Calculated properties

When the Sn_Ge-B_Ge associate in diamond-cubic germanium (space group Fd-3m) (at the measured lattice, charge -1, atom: Ge with 3 Ge at 2.44 to 2.45 Å and 1 Sn at 2.61 Å, 2.6 Å from the defect) is calculated with DFT-r2SCAN, the ground-state Bader charge of Ge is -0.11 e and the change in Ge Bader charge relative to the perfect crystal is -0.11 e.